Computed values

With r2SCAN+rVV10, we obtain for the reaction O-Zr(C5H5)(NMe2)2* + H2O2 → O-Zr(C5H5)(NMe2)(OOH)* + HNMe2 (co-reactant's ligand exchange; following O-H* + ZrCp(NMe2)3 → O-Zr(C5H5)(NMe2)2* + HNMe2; the grafted Zr is bonded to one O of the surface) on low-cristobalite SiO₂(101) carrying 4.9 single (Q³) SiOH groups per 100 Å² (A_cell = 1.63 nm²) a TS bond length of the new Zr-O bond of 2.40 angstrom, a TS bond length of the new H-O bond of 1.58 angstrom, a TS bond length of the new H-N bond of 1.43 angstrom, a transition-state O-H bond length, shorter of the two bonds broken of 1.01 angstrom, a transition-state O-H bond length, longer of the two bonds broken of 1.11 angstrom and a saddle-point distance R(Zr···N) of the bond broken in the reaction of 2.19 angstrom.